Simulation summary

* FePt2Cu (space group P4/mmm), reaction: uptake_S: the RPA on a reaction (on r2SCAN's orbitals) energy released on reaction with solid S (RPA) 0.61 eV per S atom